DFT results

Formula & Symmetry & Case & Theory & Remark & Result \\
\hline
a-InGaZnO4 (cooling rate 3 K/ps) & - & In atom (neighbours O at 2.06, 2.11, 2.13, 2.20, 2.26 and 2.39 Å; nearest metal In at 3.07 Å; 5.12 Å from the defect) at an O vacancy (charge +1; the missing O was bonded to 1 In, 1 Ga and 2 Zn; nearest metals Ga at 1.8 Å, Zn at 2.1 Å, Zn at 2.5 Å, In at 2.6 Å and Ga at 3.5 Å) & DFT (r2SCAN) & not checked against measurements; a learned potential made the glass; it may ionize in a larger cell; this method's Ga and In couplings were 30 to 70% too small in two measured radicals; the isotropic part lacks core polarization; this form is never the stable one in HSE06 & isotropic ¹¹⁵In hyperfine coupling 98.0 MHz; principal ¹¹⁵In hyperfine value (smallest in size) 96.0 MHz; principal ¹¹⁵In hyperfine value (middle in size) 96.0 MHz; principal ¹¹⁵In hyperfine value (largest in size) 102 MHz \\
wurtzite ZnO containing 50 at.% magnesium relative to total cations & - & (0001) monodomain film, in-plane biaxial strain -3%, a single quasi-random Zn24Mg24O48 configuration & r2SCAN+rVV10 & - & clamped-ion piezoelectric constant e33 -0.47 C/m²; internal-strain part of the piezoelectric constant e33 1.56 C/m²; clamped-ion elastic constant C33 334 GPa \\
SiH4 adsorbate on a Mo/Si-terminated (110) slab of tetragonal MoSi2 & - & - & optB88-vdW//rev-vdW-DF2 & the same calculation in rev-vdW-DF2 missed its lab check & adsorption energy (negative if bound) -1.13 eV \\
clean W(110) & - & surface W atom (bonded to 10 W, and to O of the adsorbate; 0.1 Å above the adsorbate-free surface's top heavy atom; one of 2 alike) beside intact adsorbed acetylacetone (enol), coverage 0.88 × 10¹⁴ cm⁻² & r2SCAN+rVV10 & - & shortest bond length W-W 2.72 Å; longest bond length W-W 3.26 Å; bond length W-O (to the adsorbate) 2.19 Å \\
Cu & Fm-3m & brittle cleavage along a (111) sheet of Au solutes occupying Cu lattice sites, Au coverage 4.52 atoms nm⁻² or 1 per 4 primitive 1×1 cells, no net cell charge, cleavage through a 2.06 Å interlayer gap & r2SCAN+rVV10 on r2SCAN geometries & not checked against measurements & relaxed work of separation (both faces together) 3.30 J/m² \\
gaseous ScCl3 & - & name: scandium trichloride & ωB97M-V//ωB97X-D3(BJ) & - & change in the cation's energy on relaxing from the neutral's geometry -0.74 eV; change in the anion's energy on relaxing from the neutral's geometry -0.28 eV \\
low-cristobalite SiO2(101) carrying 4.9 single (Q³) SiOH groups per 100 Å² & - & reaction O-H* + Si2Cl6 → O-SiCl3* + SiHCl3 (first ligand exchange; SiCl3 = trichlorosilyl), cell area 1.63 nm² & RPBE//r2SCAN+rVV10 & r2SCAN+rVV10 missed its lab check on barriers; a higher saddle may lie on the way & activation barrier (from the adsorbed state) 1.58 eV; transition-state energy (relative to the separated reactants) 2.09 eV; reverse barrier (from the adsorbed products) 2.75 eV; overall barrier (largest rise from any state to a later one, desorption included) 2.09 eV \\
SiHFBr2⁻(g) → SiHBr2⁻(g) + F(g) & - & - & ωB97M-V//ωB97X-D3(BJ) & not checked against measurements & dissociation energy at 0 K 4.54 eV \\